crystal & space group & system & theory & result \\
\hline
SbVTe2Se2 & - & sheet & PBE & work function Φ 5.01 eV \\
Ti4NbRu5 & P4/m & (101) surface, 11.2 Å film & r2SCAN+rVV10 & work function Φ 3.84 eV \\
orthorhombic GaInP2 & Pmn21, No. 31 & Pb_Ga, -2.25% (001) epitaxial strain, dopant fraction 1/8 & PBE & substitution energy 2.20 eV \\
monoclinic Al2ZnNiZr2 & C2/m, No. 12 & (010) facet, 3.8 Å thick & PBEsol & DOS within ~0.2 eV of E_F 0.975 states/eV per atom \\